## BiS2Sb3Se2Te2, atomically thin sheet
DFT (PBEsol) results
remark: doubtful: it includes the strain energy of another functional's geometry
mixing enthalpy ΔH_mix with respect to BiSb3Se4Te2 and BiSb3S4Te2 in the same 2D structure: 1.524 meV/atom